Simulation summary

Calculations on the etch step (*Ge)2(*GeH)GeF + HF(g) + NH3(g) → (*Ge)2GeF2 + *GeH2 + NH3(g) (HF breaking the Ge-Ge dimer bond, with NH3 as the proton's relay) on Ge(100)-(2×1), with one H on each dimer atom (1.28 nm² cell) with HSE06-D3(BJ)//r²SCAN+rVV10 (remark: its k-points omit Γ, so the gap may be too wide) yield a calculated HOMO–LUMO gap of the thin slab before the step, including surface states of 1.75 eV, a slab HOMO energy vs. vacuum before the reaction step of -5.41 eV, a LUMO level of the slab before the etch step (E_vac = 0) of -3.66 eV, a calculated thin-slab band gap including surface states after the reaction step and removal of any gaseous product of 1.83 eV, a highest occupied orbital energy ε_HOMO of the slab relative to E_vac (post-step, any volatile product removed) of -5.45 eV and a lowest unoccupied eigenvalue of the reacted slab, referenced to the vacuum level, with no gas-phase products present of -3.62 eV.